First-principles data

crystal & case & method & remark & ε(+1/0) − E$_{VBM}$, Si [eV] & trap level depth E$_c$ − E$_t$ for the +1/0 transition, relative to E$_c$ of silicon [eV] & (+1/0) charge transition level above the VBM of amorphous SiO$_2$ [eV] & (+1/0) charge transition level below the CBM of amorphous SiO$_2$ [eV] \\
\hline
vacant O site near the junction of SiO$_2$ with the (111) surface of Si & 2-coordinated site (all Si) in amorphous SiO$_2$, 1.0 Å away from interface 2 & HSE06 & one site in one model; one charge is only metastable; this method missed its lab check & -2.14 & 3.27 & 1.49 & 5.98 \\